r2SCAN-D4//ωB97X-D3(BJ) predicts that the gas-phase reaction Ru(dmpd)2 + Si(NH2)4 → Ru(NHSi(NH2)3)(dmpd) + Hdmpd (second reactant: a molecular model of an amino group; surface modeled: silicon nitride; Hdmpd: 2,4-dimethyl-1,3-pentadiene, dmpd: 2,4-dimethylpentadienyl) (remark: not checked against measurements; the saddle lies below the separated products) has a singlet TS enthalpy relative to isolated reactants (T = 298 K) of 51.1 kJ mol⁻¹.

r2SCAN+rVV10 gives a freestanding (011)-oriented HfO2 thin film 4 cation layers thick, cut from the ferroelectric orthorhombic Pca2_1 phase (c as the polar axis, unpassivated) (remark: this method missed its lab check; it may have no barrier to the lower form; only metastable) a bulk-referenced out-of-plane strain between cation planes 1 and 2 (labeled from the face with positive bound polarization charge) of -7.8 %, a bulk-referenced out-of-plane strain between cation planes 2 and 3 (labeled from the face with positive bound polarization charge) of 9.1 % and a bulk-referenced out-of-plane strain between cation planes 3 and 4 (labeled from the face with positive bound polarization charge) of -15.2 %.

r2SCAN meta-GGA gives an O atom (bonded to 1 In and 2 Zn; 2.86 Å from the defect) at an O vacancy holding two H (charge 0; as two H on metals; the missing O was bonded to 3 In; nearest metals In at 2.0 Å, In at 2.2 Å, In at 2.3 Å, Ga at 3.0 Å and Zn at 3.1 Å) in In-Ga-Zn oxide (amorphous, 4:2:3 metal atomic ratio) (remark: not checked against measurements; a learned potential made the glass; with the core hole its sign may differ) an O 1s binding energy shift in the initial-state approximation, relative to the O mean in the pristine film of -0.36 eV and an O 1s binding energy shift in the initial-state approximation, relative to the same atom without the defect of -0.17 eV.

r2SCAN on r2SCAN+rVV10 geometries gives a Zr atom (bonded to 4 Cl, and to 3 O of the surface) of intact adsorbed ZrCl4 on bare α-Al2O3(0001) (coverage 0.73 per nm²) a Bader effective charge of zirconium in the ground state of 2.49 e.

transition-state theory on r2SCAN+rVV10 predicts that the etch step (*Si)3SiH + HF(g) + HF(g) → (*Si)3SiF + HF(g) + H2(g) (HF replacing H, with a second HF as the proton's relay) on Si(111):H with one H per top Si (lateral cell area of 1.15 nm²) (remark: this method missed its lab check on barriers) has a log10 of the first-order rate constant in s⁻¹ for reaction of the adsorbed reactant at 25 °C of -7.8, a log10 of the first-order rate constant in s⁻¹ for reaction of the adsorbed reactant at 250 °C of 0.2 and a log10 of the first-order rate constant in s⁻¹ for reaction of the adsorbed reactant at 600 °C of 4.4.

r2SCAN meta-GGA gives an O atom (bonded to 2 Ga and 1 Zn; 2.68 Å from the defect) at an O vacancy holding two H (charge 0; as two H on metals; the missing O was bonded to 2 In, 1 Ga and 1 Zn; nearest metals In at 2.1 Å, Zn at 2.2 Å, Ga at 2.3 Å, In at 2.6 Å and Zn at 3.0 Å) in InGaZnO4 (amorphous) (remark: not checked against measurements; a learned potential made the glass; with the core hole its sign may differ) an O 1s binding energy shift in the initial-state approximation, relative to the O mean in the pristine film of 0.29 eV and an O 1s binding energy shift in the initial-state approximation, relative to the same atom without the defect of -0.31 eV.

rev-vdW-DF2 predicts that the dissociation of adsorbed Ta(HBr)(NH)Br3 to adsorbed Ta(NH)Br3 and HBr on N-terminated ε-TaN(10-11) (remark: this method missed its lab check) has an activation energy from the adsorbed reactant of 0.09 eV.

scalar-relativistic r2SCAN predicts that an isolated neutral Ne–Cr atom pair (pair energy minus the sum of the isolated-atom energies, lowest state found) (remark: not checked against measurements) has an interatomic potential energy U(r) at r = 0.125 Å of 11701.3 eV, an interatomic potential energy U(r) at r = 0.15 Å of 8488.6 eV, an interatomic potential energy U(r) at r = 0.2 Å of 4844.0 eV, an interatomic potential energy U(r) at r = 0.25 Å of 3017.8 eV, an interatomic potential energy U(r) at r = 0.3 Å of 2024.2 eV and an interatomic potential energy U(r) at r = 0.35 Å of 1429.9 eV.

PBE0-D3(BJ)//ωB97X-D3(BJ) predicts that the gas-phase dissociative ionization e⁻ + NiCl2(PH3) → NiCl2⁺ + PH3 + 2 e⁻ (remark: not checked against measurements; a ground state's spin is unsure) has a thermochemical threshold at 0 K of 12.12 eV.

RPBE//rev-vdW-DF2 gives the dissociation of adsorbed PFO into adsorbed PO and F on Ir(111) an activation energy from the adsorbed reactant of 0.94 eV.

RPBE + dilute-defect thermodynamics predicts that Al3V in I4/mmm (0.2 at.% excess V, D022 structure) (remark: the same calculation in r2SCAN missed its lab check on diffusion in compounds; a lower path may exist) has a Q_eff (Al interstitial, ∥ c, 300 °C), formation plus migration of 6.04 eV and a c-axis effective activation energy for diffusion mediated by V interstitials at 300 °C, E_f + E_m of 5.71 eV.

r2SCAN meta-GGA predicts that an In atom (neighbours O at 2.03, 2.05, 2.06 and 2.12 Å; nearest metal In at 3.33 Å; 2.32 Å from the defect) at an O vacancy (charge +2; the missing O was bonded to 4 In; nearest metals In at 2.2 Å, In at 2.3 Å, In at 2.3 Å, In at 2.7 Å and In at 3.6 Å) in In2O3 (amorphous) (remark: such values missed their lab check, which had only other elements; a learned potential made the glass; includes a lasting rearrangement of the glass) has a C_Q(¹¹⁵In) of 167 MHz and a η (EFG) of 0.24.

HSE06 ΔSCF on r2SCAN+rVV10 geometries predicts that a C atom (bonded to H and 2 O, and to O of the surface) of intact adsorbed HCOOH on clean MgO(100) surface (surface coverage 0.71 nm⁻²) (remark: at best metastable, as a reacted form is lower) has a C 1s core-electron binding energy (CEBE) from the adsorbate-free substrate's vacuum level on a scale anchored to one measured line of 293.34 eV.

r2SCAN + Boltzmann transport gives D022 Al3Hf(112) with 16.4 O atoms per nm², deposited at random and annealed (mean of 2 samples, 116 Å² surface cell) (remark: this method missed its lab check on pure metals) a non-specularity 1 − p of electron scattering (0 if specular) of 0.869, a Δρ·d per surface, thick-film limit, averaged over current directions of 23.04 μΩ cm nm, a surface-scattering contribution to the resistivity–thickness product per surface, thick-film limit, current along [11-1] of 26.79 μΩ cm nm and a surface-scattering contribution to the resistivity–thickness product per surface, thick-film limit, current along [1-10] of 19.27 μΩ cm nm.

ωB97X-D3(BJ) predicts that gaseous AlMe2(NH2)⁺ (doublet, cation of: amidodimethylaluminium) has a ZPE correction of 2.597 eV.

r2SCAN+rVV10 predicts that Pca2₁ Hf0.5Zr0.5O2 with In on 12.5% and Nb on 12.5% of the cation sites (stress-free, single Hf12Zr12In4Nb4O64 special quasirandom structure, collective polarization reversal through the Pbcm intermediate with oxygen crossing the cation planes) has a transition-state volume per cation of 32.70 Å3 and a calculated band gap (at the transition state) of 3.5 eV.